Si0.5Ge0.5(100) with each Si–Ge dimer capped by OH at Si and H at Ge, alternating sides along the row, etch step (*Ge)2(*GeH)Si(OH) + HCl(g) → (*Ge)2(*GeH)SiCl + H2O(g) (HCl replacing OH), at the Si that starts bonded to O at 1.66, Ge at 2.39, Ge at 2.39 and Ge at 2.46 Å, whose 1.66 Å bond breaks, 1.22 nm² cell
functional: RPBE//r2SCAN+rVV10
remark: not checked against measurements; one random arrangement of the alloy
adsorption energy E_ads before reaction (negative = exothermic): -0.12 eV
ΣE(isolated products) − ΣE(isolated reactants): -0.22 eV
reaction energy ΔEr (free reactants to adsorbed products, desorption excluded): -0.17 eV
energy required to desorb the volatile reaction product: -0.05 eV

β-Si3N4(0001) bearing 6.0 NH2 groups and 6.0 NH groups per nm², reaction Hf-N-H* + TaCl5 → Hf-N-TaCl4* + HCl (next cycle's ligand exchange; following N-H* + HfCl4 → N-HfCl3* + HCl and then N-HfCl3* + NH3 → N-HfCl2(NH2)* + HCl and then N-HfCl2(NH2)* + NH3 → N-HfCl(NH2)2* + HCl and then N-HfCl(NH2)2* + NH3 → N-Hf(NH2)3* + HCl; the grafted Hf is bonded to one N and two NH2 of the surface), 1.50 nm² cell
functional: r2SCAN+rVV10
remark: not checked against measurements; other bonds change too
E_ads before reaction (negative = bound): -2.68 eV

amorphous SiO2 surface bearing 4.1 Si-CH3 groups per square nanometer, etch step (*O)3Si(CH3) + HCl(g) → (*O)3SiCl + CH4(g) (HCl replacing CH3), at the Si that starts bonded to O at 1.62, O at 1.64, O at 1.67 and C at 1.85 Å, whose 1.85 Å bond breaks, 1.45 nm² cell
functional: HSE06-D3(BJ)//r2SCAN+rVV10 with a ωB97M-V cluster correction
remark: not checked against measurements; one patch of a glass that a learned potential made; one site of one small amorphous model
adsorption energy E_ads before reaction (negative = exothermic): -0.31 eV

clean Si(001)-2×1 at an in-plane strain of +3.0%, reaction BH3(g) → BH2* + H* (dissociative adsorption) at the two atoms of one dimer (bare Si and bare Si), 2.51 nm² cell
functional: r2SCAN+rVV10
remark: not checked against measurements
E_ads before reaction (negative = bound): -2.27 eV
reaction energy from separated reactants to product: -2.22 eV